Calculated properties

Q: What does r²SCAN+rVV10 give for Ba3Se2S(01-12) (P-3m1)?
A: The surface energy per unit area is 0.45 J/m^2.